DFT results

With r2SCAN-D4//ωB97X-D3(BJ), we obtain for the dissociative (e,2e) reaction of gas-phase GaCl(OH) leading to neutral Ga(OH) and the Cl⁺ ion (remark: not checked against measurements) a thermodynamic threshold (T = 0 K) of 15.39 eV.

With B2GP-PLYP-D3(BJ)//ωB97X-D3(BJ), we obtain for the dissociative (e,2e) reaction of gas-phase PCl<sub>2</sub>(NCO) leading to neutral PCl(NCO) and the Cl⁺ ion (remark: not checked against measurements) a thermodynamic threshold (T = 0 K) of 16.09 eV.

Calculations on the reaction ZrH<sub>2</sub>Cl(g) + e⁻ → ZrHCl⁻(g) + H(g) with PBE0-D3(BJ)//ωB97X-D3(BJ) (remark: not checked against measurements; a structure keeps a stray imaginary mode) yield a thermodynamic threshold (T = 0 K) of 2.05 eV.

Calculations on the gas-phase electron–CF<sub>2</sub>Cl collision process yielding the CF<sub>2</sub>⁺ fragment ion, a neutral Cl atom and 2 free electrons with CCSD(T)//ωB97X-D3(BJ) (remark: not checked against measurements) yield a thermodynamic threshold (T = 0 K) of 13.39 eV.

With ωB97M-V//ωB97X-D3(BJ), we obtain for the gas-phase dissociative electron attachment e⁻ + GeMeCl → GeCl⁻ + CH3 (remark: not checked against measurements) a thermodynamic threshold (T = 0 K) of 1.49 eV.

Calculations on the gas-phase dissociative ionization e⁻ + Ru(acac)(CO)2 → Ru(CO)2 + acac⁺ (rearranged) + 2 e⁻ (acac: acetylacetonato) with PBE0-D3(BJ)//ωB97X-D3(BJ) (remark: not checked against measurements) yield a thermodynamic threshold (T = 0 K) of 12.72 eV.

Calculations on the gas-phase dissociative electron attachment e⁻ + W(CO)4(PF3) → W(CO)4⁻ + PF3 with PBE0-D3(BJ)//ωB97X-D3(BJ) (remark: not checked against measurements) yield a thermodynamic threshold (T = 0 K) of -0.19 eV.

With r2SCAN-D4//ωB97X-D3(BJ), we obtain for the gas-phase ion-pair formation e⁻ + GeHMe3 → GeHMe2⁺ + CH3⁻ + e⁻ (remark: not checked against measurements) a thermodynamic threshold (T = 0 K) of 10.11 eV.

With r2SCAN-D4//ωB97X-D3(BJ), we obtain for the gas-phase electron–HfCl(NH<sub>2</sub>)<sub>3</sub> collision process yielding the Hf(NH<sub>2</sub>)<sub>3</sub>⁺ fragment ion, a neutral Cl atom and 2 free electrons (remark: not checked against measurements) a thermodynamic threshold (T = 0 K) of 11.30 eV.

With r2SCAN-D4//ωB97X-D3(BJ), we obtain for the gas-phase dissociative electron attachment e⁻ + CrO2Cl2 → CrOCl2 + O⁻ (remark: not checked against measurements; the double hybrid and the other functionals disagree) a thermodynamic threshold (T = 0 K) of 3.19 eV.

Calculations on the gas-phase dissociative electron attachment e⁻ + SnCl(NMe2)2 → Sn(NMe2)2 + Cl⁻ with B2GP-PLYP-D3(BJ)//ωB97X-D3(BJ) (remark: not checked against measurements) yield a thermodynamic threshold (T = 0 K) of -1.31 eV.

With r2SCAN-D4//ωB97X-D3(BJ), we obtain for the gas-phase dissociative electron attachment e⁻ + Si(vinyl)F3 → Si(vinyl)F2⁻ + F (remark: not checked against measurements) a thermodynamic threshold (T = 0 K) of 5.30 eV.